{"compound": "Co₂Sn₃", "space_group": "P6₃/mmc", "system": "(0001) facet, 6.3 Å thick film", "method": "HISS", "remark": "doubtful: the k-mesh, or the interpolation on it, may be too coarse", "electron work function [eV]": 4.23}
{"compound": "Zr2V3Ir", "space_group": "P63/mmc", "system": "(10-10) surface, 13.3 Å film", "method": "r2SCAN+SOC", "remark": "doubtful: it includes the strain energy of another functional's geometry", "surface formation energy [J/m^2]": 2.48}
{"compound": "AgCu", "space_group": "P4/nmm", "system": "(100) facet, 8.5 Å thick film", "method": "vdW-DF-C09", "electronic density of states near the Fermi level (within about 0.2 eV) [states/eV per atom]": 0.304}
{"compound": "Ti₃Nb₂Ru₅", "space_group": "P4/mmm", "system": "(101) facet, 12.0 Å thick film", "method": "r2SCAN+SOC", "remark": "doubtful: it includes the strain energy of another functional's geometry", "surface formation energy [J/m^2]": 2.76}
{"compound": "Ba₂Zn", "space_group": "I4/mmm", "system": "(110) facet, 11.5 Å thick film", "method": "DFT-r2SCAN", "electron work function [eV]": 2.43}
{"compound": "K2NiF4-type distrontium ruthenate", "system": "H substitutional on O (next to 1 Ru), site fraction 1/20", "method": "DFT-r2SCAN", "remark": "doubtful: the average over energy may be far from the value at the Fermi level itself, and can even change the other way", "electronic density of states near the Fermi level (within about 0.4 eV) [states/eV per atom]": 0.466}
{"compound": "Ba2ZnN2", "space_group": "I4/mmm", "system": "neutral Ba interstitial, 25-atom cell", "method": "DFT (LDA)", "calculated largest spacing between adjacent energy levels near the Fermi level [eV]": 0.307, "calculated highest occupied to lowest unoccupied eigenvalue gap [eV]": 0.000}
{"compound": "full-Heusler MnCo₂Si", "system": "In substitutional on Co, dopant: In, 25%", "method": "DFT (LDA)", "electronic density of states near the Fermi level (within about 0.4 eV) [states/eV per atom]": 0.867, "spin polarization around the Fermi energy [%]": 0.28, "M_tot per cell [μB]": 6.885, "largest on-site spin moment [μB]": 2.669}
{"compound": "BaZrIr", "space_group": "P4/nmm", "system": "(100) surface, 11.7 Å film", "method": "optB88-vdW", "electron work function [eV]": 2.92}
{"compound": "Th₃Pt₄", "space_group": "R3̄", "system": "neutral missing Pt atom (site 3 of 3), 28-atom supercell", "method": "HISS", "electronic density of states near the Fermi level (within about 0.4 eV) [states/eV per atom]": 0.491}
{"compound": "PtAu₅Cu₆", "space_group": "Immm", "method": "DFT-HSE06", "calculated Eg [eV]": 0.00}
{"compound": "HfTiNi₂Si₂", "space_group": "R3m", "method": "DFT (LDA)", "calculated Eg (direct) [eV]": 1.002}
{"compound": "MnCo₄In", "space_group": "F4̄3m", "system": "neutral Co antisite on the Mn site, 24-atom supercell", "method": "DFT-HSE06", "electronic density of states near the Fermi level (within about 0.4 eV) [states/eV per atom]": 0.324, "spin polarization around the Fermi energy [%]": -21.75, "M_tot per cell [μB]": 43.84, "largest on-site spin moment [μB]": 4.146}
{"compound": "MgLaCu₂Al", "space_group": "I4̄m2", "system": "(100) facet, 6.2 Å thick film", "method": "DFT-r2SCAN", "calculated Eg [eV]": 0.00}
{"compound": "Ga₃AlP₂Sb₂", "space_group": "C2", "system": "Se substitutional on P, site fraction 1/8", "method": "DFT-PBEsol", "remark": "doubtful", "energy of substitution [eV]": 0.44}
{"compound": "CaPtSn", "space_group": "P6̄2m", "system": "(101̄0) facet, 12.7 Å thick film", "method": "DFT-HSE06", "electron work function [eV]": 3.03}
{"compound": "HgBi₂", "space_group": "P3̄m1", "system": "(101̄0) facet, 11.7 Å thick film", "method": "DFT-PBEsol", "electron work function [eV]": 4.04}
{"compound": "Hf₄Pt₄ZnCd₃", "space_group": "P1̄", "method": "PET-OMat-S (machine-learned potential)", "bulk modulus K [GPa]": 146}
{"compound": "TiNiGe", "space_group": "P4/nmm", "system": "neutral Ti antisite on the Ni site, 24-atom supercell", "method": "DFT (LDA)", "electronic density of states near the Fermi level (within about 0.4 eV) [states/eV per atom]": 0.627}
{"compound": "Ba₂VS₄", "space_group": "P2₁/m", "method": "DFT-PBEsol", "electronic density of states near the Fermi level (within about 0.4 eV) [states/eV per atom]": 0.420, "spin polarization around the Fermi energy [%]": 87.15, "largest on-site spin moment [μB]": 0.808}
{"compound": "W₂Co", "space_group": "I4/mcm", "system": "(101) facet, 7.4 Å thick film", "method": "EAM (force field)", "surface formation energy [J/m^2]": 2.67}
{"compound": "Ca₂ZrPd₉", "space_group": "P4/mmm", "system": "neutral missing Pd atom (site 2 of 4), 24-atom supercell", "method": "DFT-PBEsol", "electronic density of states near the Fermi level (within about 0.4 eV) [states/eV per atom]": 0.625}
{"compound": "ScRuGa", "space_group": "P6̄2m", "system": "neutral Sc antisite on the Ru site, 27-atom host supercell, chemical potentials taken from the elemental phases", "method": "PET-MAD-S 1.6 (machine-learned potential)", "formation energy E_f [eV]": 1.01}
{"compound": "CuAg₃Cd₂Ge₂S₄Se₄", "space_group": "C2", "method": "DFT-HSE06", "V/N [Å³ per atom]": 24.0}